Computed values

WC predicts that the (110) surface of TiRu2Ge [Fm-3m] (10.6 Å film) has a density of states within about 0.2 eV of the Fermi level of 0.498 states/eV per atom.
PBEsol gives a (100)-oriented surface of tetragonal Ru2CuO6 [P42/mnm] (t_film = 4.5 Å) a density of states within about 0.2 eV of the Fermi level of 0.671 states/eV per atom.
r²SCAN+SOC gives a (100)-oriented surface of orthorhombic Zr3Ga5 [Cmcm] (t_film = 8.8 Å) a density of states within about 0.2 eV of the Fermi level of 0.493 states/eV per atom.
BEEF-vdW gives a (001)-oriented film of La3RhSe2 (about 9 Å thick, orientation given in the ordered crystal's axes, with tellurium in place of the outermost selenium) a density of states within about 0.2 eV of the Fermi level of 0.864 states/eV per atom.
r²SCAN predicts that a (001)-oriented surface of tetragonal Rh8Sn [I4/mmm] (t_film = 3.8 Å) has a density of states within about 0.2 eV of the Fermi level of 1.831 states/eV per atom.
EV93 gives a (110)-oriented surface of monoclinic Mg4Pt2Ga3 [C2/m] (t_film = 8.1 Å) a density of states within about 0.2 eV of the Fermi level of 0.483 states/eV per atom.
PBEsol gives TiW3 [R-3m] a density of states within about 0.2 eV of the Fermi level of 0.871 states/eV per atom and a mean Fermi velocity of 4.806 10⁵ m/s.
PBEsol predicts that the (100) surface of RhPt5 [Cmmm] (9.7 Å film) has a density of states within about 0.2 eV of the Fermi level of 1.810 states/eV per atom.